{"formula": "gas-phase reaction Ru(C6H6) + C6H5OH → RuH(OC6H5)(C6H6)", "case": "second reactant: a molecular model of a phenolic hydroxyl; surface modeled: an oxidised carbon mask, or a resist", "xc": "transition-state theory with Eckart tunneling on PBE0-D3(BJ)//ωB97X-D3(BJ) (ωB97X-V for some structures)", "remark": "not checked against measurements; another of the model's groups binds in the highest saddle, which may lie too low; needs a change of spin, so may be far slower; overstated, as the saddle lies below the reactants", "log10 of the rate constant in cm³ molecule⁻¹ s⁻¹ (100 °C, singlet path, high-pressure limit)": -9.6, "log10 of the rate constant in cm³ molecule⁻¹ s⁻¹ (200 °C, singlet path, high-pressure limit)": -10.3, "log10 of the rate constant in cm³ molecule⁻¹ s⁻¹ (300 °C, singlet path, high-pressure limit)": -11.2, "log10 of the rate constant in cm³ molecule⁻¹ s⁻¹ (400 °C, singlet path, high-pressure limit)": -11.8}
{"formula": "α-Al2O3", "sg": "R-3c", "case": "Si on Al's site next to Si on Al's site, charge -2, atom: O with 1 Si at 1.64 Å and 2 Al at 1.84 to 1.85 Å, 1.6 Å from the defect", "xc": "PBEsol ΔSCF on r2SCAN geometries", "remark": "such values missed their lab check", "core-level O 1s binding-energy shift (relative to the perfect crystal) [eV]": -0.23}
{"formula": "water-induced Ti–O bond scission in aqueous Ti(OH)₃-OTi(OH)₃ (a molecular model of TiO₂)", "case": "hydrolysis in pure water, 3 additional explicit water molecules", "xc": "B3LYP-D4/C-PCM", "remark": "this method missed its lab check; the metal has fewer neighbors than in many solids, so may react far more easily than its film; the metal may hold too few waters; ωB97M-V's barriers on metals are below measured ones; forms with a further bridge, which can be much lower, were left out", "Gibbs energy rise at 25 °C (between the two points that set ωB97M-V's barrier) [kJ/mol]": 37.6}
{"formula": "α-cristobalite SiO₂ (101) with silanol number α_OH = 4.9 nm⁻² (single silanols)", "case": "Cl atom (in AlCl3; bonded to Al; one of 6 alike) of reacted Al2Cl6 (split into 2 × AlCl3 (on O)), surface coverage 0.61 nm⁻²", "xc": "HSE06 ΔSCF on r2SCAN+rVV10 geometries", "remark": "its lab check passed, but had no case like this; other products may be lower", "core-level Cl 2p3/2 binding energy (from the vacuum level of the adsorbate-free surface, calibrated to one measured line) [eV]": 204.76}
{"formula": "V_O defect in the interface region of a-Al₂O₃ on a-InGa₃Zn₂O₈", "case": "layer: amorphous InGa₃Zn₂O₈, distance from interface 1: 4.9 Å, bonded atoms: 1 Ga + 1 In + 1 Zn", "xc": "r²SCAN", "remark": "one site in one model; one charge is only metastable; the glass itself may hold the carrier; a lower structure may be missing; the same calculation in HSE06 missed its lab check", "transition level above valence band of amorphous InGa3Zn2O8 (+2/+1) [eV]": 1.76, "transition level above valence band of amorphous InGa3Zn2O8 (+2/0) [eV]": 1.79}
{"formula": "tetragonal HfO₂ in P42/nmc with Gd at 12.5% and Si at 6.25% of the cation sites and O vacancies at 3.12% of the O sites for charge neutrality", "case": "fully relaxed, single Hf₂₆Gd₄Si₂O₆₂ SQS", "xc": "r2SCAN+rVV10", "remark": "the tetragonal cell is distorted, and is tetragonal only on average", "effective coordination number of O": 3.1, "mean bond length of O [Å]": 2.084}
{"formula": "reaction Co(iPr-dad)* → Co* + iPr-dad* on Co/Si-terminated CoSi(100)", "case": "iPr-dad: 1,4-diisopropyl-1,4-diazabutadiene", "xc": "RPBE//rev-vdW-DF2", "remark": "the barrier may be too low, as DFT didn't follow the whole path; a much lower path may exist", "activation barrier from the adsorbed reactant [eV]": 1.76}
{"formula": "CH3C(CH)O adsorbed on Si-terminated MnP-type RhSi(011) (axes b < a < c)", "xc": "RPBE//rev-vdW-DF2", "remark": "the same calculation in rev-vdW-DF2 missed its lab check", "formation energy (against CH4(g), H2O(g) and H2(g)) [eV]": 3.14}
{"formula": "gaseous TiCl3(NMe2)", "case": "name: trichloro(dimethylamido)titanium", "xc": "B2GP-PLYP-D3(BJ)//ωB97X-D3(BJ)", "remark": "not checked against measurements", "vertical ionization energy [eV]": 9.44, "adiabatic ionization energy [eV]": 8.77, "vertical electron affinity [eV]": 1.31, "adiabatic electron affinity [eV]": 1.87, "anion vertical detachment energy [eV]": 2.21}
{"formula": "free-standing (100) slab of monoclinic (P21/c) ZrO₂ with 6 cation layers", "case": "O → 2 Cl substitution, 1 per 28 Å² on each side", "xc": "r2SCAN+rVV10", "remark": "not checked against measurements", "effective coordination number in cation layer 1 (counted from the surface, mean of both faces)": 6.2, "effective coordination number in cation layer 2 (counted from the surface, mean of both faces)": 6.7, "effective coordination number in cation layer 3 (counted from the surface, mean of both faces)": 6.7}
{"formula": "reaction HF + SiHBr(SiH₃)₂ → HBr + SiHF(SiH₃)₂ in aqueous solution", "case": "undissociated solutes at 1 mol L⁻¹ in pure water, no explicit solvent molecules", "xc": "r2SCAN-D4/SMD//B3LYP-D4", "remark": "checked against only a few measurements; the continuum hydrates HF too weakly", "Gibbs energy of reaction at 25 °C [kJ/mol]": -14.4}
{"formula": "W (110), bare", "case": "reaction HfCp(NMe2)3 → C11H22HfN3* + H* (by C-H scission; HfCp(NMe2)3 = (cyclopentadienyl)tris(dimethylamido)hafnium) at a full inhibitor layer of C6H6 (bound by C6H6 → C6H5* + ½ H2; 2.7 per nm²), less one molecule per cell,, in-plane cell area 1.48 nm²", "xc": "r2SCAN+rVV10", "Bader charge of the reacting W atom at the transition state [e]": 0.21, "Bader charge of the reacting C atom at the transition state [e]": -0.43, "Bader charge of the reacting H atom at the transition state [e]": -0.10}
{"formula": "monoclinic HfO₂", "case": "point defect Feᵢ, charge -1, spin 1/2, about C1 symmetry, nucleus: O with 4 Hf at 2.18 to 2.26 Å and 1 Fe at 2.20 Å, 2.2 Å from the atom with the most spin", "xc": "PBEsol on HSE06 geometries", "isotropic ¹⁷O hyperfine coupling a [MHz]": -41.2, "axial ¹⁷O hyperfine coupling b (A∥ = a + 2b) [MHz]": -6.89, "quadrupole coupling eQVzz/h of ¹⁷O [MHz]": -1.44, "net spin on the atom (in its Voronoi cell) [electrons]": 0.039}
{"formula": "monoclinic (P21/c) ZrO2 with Sr on 6.25% of the cation sites and Mo on 6.25% of the cation sites", "case": "stress-free, one quasi-random Zr28Sr2Mo2O64 cell", "xc": "r2SCAN+rVV10", "density [g/cm³]": 5.791, "effective polar phonon frequency [cm-1]": 325}
{"formula": "V_O with 2 added F near the a-Al₂O₃/a-InGaZnO₄ interface", "case": "2.0 angstroms inside the Al₂O₃ (amorphous) from interface 2", "xc": "HSE06", "remark": "one site in one model; a lower structure may be missing; not checked against measurements", "binding energy (positive if bound) relative to 2 free F atoms (Fermi level at the VBM of amorphous InGaZnO4) [eV]": 3.59, "binding energy (positive if bound) relative to 2 free F atoms (Fermi level at mid-gap of amorphous InGaZnO4) [eV]": 6.22, "binding energy (positive if bound) relative to 2 free F atoms (Fermi level at the CBM of amorphous InGaZnO4) [eV]": 8.84}
{"formula": "the gas-phase dissociation Ti(NH3) → Ti + NH3", "xc": "ωB97M-V//ωB97X-D3(BJ)", "remark": "not checked against measurements; a ground state's spin is unsure", "bond dissociation energy at 0 K [eV]": 0.62}
{"formula": "aqueous conversion of [Ni(C6H4O2)2(H2O)2]²⁻ (octahedral, triplet, ligand bound by 4 phenolic O) to [Ni(C6H4O2)2]²⁻ (square planar, singlet, ligand bound by 4 phenolic O)", "case": "balanced by liquid water; ligand, in any protonation state: catecholate", "xc": "r2SCAN-D4/SMD//B3LYP-D4 with no outer waters", "remark": "not checked against measurements", "standard Gibbs energy change at 25 °C [kJ/mol]": -2.2}
{"formula": "clean Si-Co-Si trilayer-terminated CoSi₂(111)", "case": "surface Co atom (bonded to 7 Si, and to P of the adsorbate; 0.4 Å below the adsorbate-free surface's top heavy atom) beside intact adsorbed PH3, surface coverage 0.91 nm⁻²", "xc": "r2SCAN ΔSCF on r2SCAN+rVV10 geometries", "remark": "its lab check passed, but had no case like this", "core-level Co 2p3/2 binding-energy shift (relative to the substrate's own line) [eV]": 0.06, "initial-state part of the Co 2p3/2 shift (relative to the substrate's own line) [eV]": 0.19, "final-state (screening) part of the Co 2p3/2 shift (relative to the substrate's own line) [eV]": -0.13}
{"formula": "(111) surface of iridium with 25% of its fcc hollows occupied by oxygen in a 2×2 superstructure", "case": "O atom (bonded to O, and to Ir of the surface) of intact adsorbed O2, surface coverage 0.98 nm⁻²", "xc": "PBEsol ΔSCF on r2SCAN+rVV10 geometries", "core-level O 1s binding energy (from the Fermi level, calibrated to one measured line) [eV]": 530.90}
{"formula": "ligand substitution in aqueous medium according to [Zn(HO₂)(H₂O)₅]⁺ + HO₂⁻ → [Zn(HO₂)₂(H₂O)₃] + 2 H₂O", "case": "ligand, in any protonation state: peroxide", "xc": "r2SCAN-D4/SMD//B3LYP-D4 with no outer waters", "remark": "the same calculation in ωB97M-V/SMD missed its lab check; the method's mean absolute error on like measurements is 8.8 log units", "log10 of the binding constant at 25 °C": 10.3}
{"formula": "gaseous SiClBr2I", "case": "name: dibromochloroiodosilane", "xc": "ωB97M-V//ωB97X-D3(BJ)", "I 5p share of the orbital emptied by vertical ionization [%]": 83, "Br 4p share of the orbital emptied by vertical ionization [%]": 16, "root-mean-square radius of the orbital emptied by vertical ionization [Å]": 2.0}
{"formula": "S at the Al site in the (111)-oriented Al₃Sc/TiN coincidence-lattice interface with N-terminated TiN", "case": "one solute atom per 0.87 nm², with TiN strained -3.4% and -3.4% to fit a 1:4 surface-cell match at 0° rotation", "xc": "r²SCAN", "remark": "not checked against measurements; an idealized interface, with no sites tried inside the TiN", "segregation energy from a substitutional site in bulk Al3Sc (negative if bound) (most stable site) [eV]": -0.52}
{"formula": "gas-phase reaction SiH3CH3 → CH4 + SiH2", "xc": "r2SCAN-D4//PBE0-D3(BJ)", "remark": "the same calculation in ωB97M-V missed its lab check on main-group barriers", "activation enthalpy at 298 K (one step) [kJ/mol]": 282.8}
{"formula": "Cu", "sg": "Fm-3m", "case": "Al-F pair (Al on Cu's site and F on Cu's site), 108-site supercell, 2.97 Å apart, on lattice sites 2.53 Å apart, sharing no host neighbours", "xc": "PBEsol on rescaled r2SCAN geometries", "remark": "the same calculation in r2SCAN missed its lab check on indium's pairs in Cu and Ag", "binding energy (positive if they attract) [eV]": 0.044}
{"formula": "gas-phase reaction between TiBr₄ and SiCl₂ yielding the insertion product Ti(SiBrCl₂)Br₃", "xc": "transition-state theory with Eckart tunneling on PBE0-D3(BJ)//ωB97X-D3(BJ)", "remark": "the same calculation in ωB97M-V missed its lab check on rates; part of the path wasn't followed, so the barrier may be higher; may be far slower at low pressure", "log10 of the rate constant in cm³ molecule⁻¹ s⁻¹ (100 °C, high-pressure limit)": -16.3, "log10 of the rate constant in cm³ molecule⁻¹ s⁻¹ (200 °C, high-pressure limit)": -15.9, "log10 of the rate constant in cm³ molecule⁻¹ s⁻¹ (300 °C, high-pressure limit)": -15.6, "log10 of the rate constant in cm³ molecule⁻¹ s⁻¹ (400 °C, high-pressure limit)": -15.4}
{"formula": "polar o-Hf₀.₅Zr₀.₅O₂ with 6.25% of the cations replaced by Al and 1.56% of the O sites left vacant as compensation", "case": "(111) film, ε_xx = ε_yy = +1%, single SQS cell (Hf₁₅Zr₁₅Al₂O₆₃)", "xc": "GGA-PBEsol", "remark": "not checked against measurements", "mean static permittivity (at fixed strain)": 26.7, "static permittivity normal to the film (at fixed strain)": 27.8, "mean optical permittivity": 5.20, "static permittivity along the long axis a (at fixed strain)": 21.7, "static permittivity along b (at fixed strain)": 28.2, "static permittivity along the polar axis c (at fixed strain)": 30.2}
{"formula": "clean Si(100)-p(2×2) with buckled dimers", "case": "C atom (bonded to H and 2 C) of intact adsorbed hexafluoroacetylacetone (enol), surface coverage 0.85 nm⁻²", "xc": "r2SCAN ΔSCF on r2SCAN+rVV10 geometries", "remark": "not checked against measurements", "initial-state part of the C 1s shift (relative to C bonded to H and 2 C in gaseous Hhfac) [eV]": -0.13}
{"formula": "NH₃* → NH₂* + H* on Rh(111) precovered with 6.0 NH/nm²", "case": "slab cell with a surface area of 1.01 nm²", "xc": "optB88-vdW//rev-vdW-DF2", "remark": "the same calculation in rev-vdW-DF2 missed its lab check on clean surfaces' barriers", "activation barrier from the adsorbed reactant [eV]": 1.26, "reverse activation barrier from the separately adsorbed products [eV]": 0.93, "energy of the transition state relative to the gas-phase reactant [eV]": 0.56, "energy of the transition state less that on the clean surface, both relative to the gas [eV]": 0.27}
{"formula": "an antiparallel bilayer of HfS2 sliding from AbC AcB to AbC BaC stacking", "case": "at +4% biaxial strain, sites lettered from the bottom, anions in capitals", "xc": "optB86b-vdW", "remark": "not checked against measurements", "lattice constant (fixed at the lone layer's with this strain) [Å]": 3.757, "change in the electrostatic potential step (vacuum above minus below) [mV]": -5.1, "switchable 2D polarization (half the magnitude of the change in the vertical dipole per area) [pC/m]": 0.023, "2D elastic constant C11 of one layer [N/m]": 66.3, "2D elastic constant C12 of one layer [N/m]": 6.5}
{"formula": "aqueous conversion of [Cd(OH)(H2O)5]⁺ (octahedral, singlet) to [Cd(OH)(H2O)3]⁺ (tetrahedral, singlet)", "case": "liquid water as the balancing species", "xc": "r2SCAN-D4/SMD//B3LYP-D4 with no outer waters", "remark": "not checked against measurements", "standard Gibbs energy change at 25 °C [kJ/mol]": 15.7}
{"formula": "amorphous phase of In-Ga-Zn-O with 1:3:2 cation stoichiometry", "case": "Ga atom (bonded to 4 O; 2.97 Å from the defect) at interstitial H (charge -1; as H on metal; nearest metals Ga at 1.6 Å, Zn at 2.0 Å, Ga at 2.6 Å, Ga at 2.9 Å and Ga at 3.0 Å)", "xc": "r²SCAN", "remark": "such values missed their lab check; a learned potential made the glass; usually not the lowest form at this charge", "quadrupole coupling C_Q of ⁷¹Ga [MHz]": -21.6, "field-gradient asymmetry η": 0.61}
{"formula": "gaseous RuO2I", "case": "name: iododioxoruthenium", "xc": "ωB97M-V//ωB97X-D3(BJ)", "change in the anion's energy on relaxing from the neutral's geometry [eV]": -0.24}